A surface Ru atom (bonded to 9 Ru, and to O and C of the adsorbate; 1.2 Å below the adsorbate-free surface's top heavy atom; one of 3 alike) beside intact adsorbed tricarbonyl(2,3-dimethylbutadiene)ruthenium on Ru(0001), with a quarter layer of O in hcp hollows (2×2) (coverage 0.99 per nm²) was studied in PBEsol ΔSCF on r²SCAN+rVV10 geometries (remark: its lab check passed, but had no case like this; at best metastable, as a reacted form is lower), where its core-level Ru 3d5/2 binding energy (from the Fermi level, calibrated to one measured line) equals 279.85 eV and its core-level Ru 3d5/2 binding-energy shift (relative to the substrate's own line) equals -0.14 eV.
Within RPBE ΔSCF on r²SCAN+rVV10 geometries, a surface Ru atom (bonded to 6 Al and 4 Ru, and to F of the adsorbate; level with the adsorbate-free surface's top heavy atom; one of 2 alike) beside reacted SiF4 (split into F3Si (on Ru) and F (on Al and Ru)) on clean RuAl(110) (θ = 1.00 nm⁻²) (remark: its lab check passed, but had no case like this; its calibration, in a metal, may not carry over; other products may be lower) is found to have a core-level Ru 3d5/2 binding energy (from the Fermi level, calibrated to one measured line) of 278.56 eV.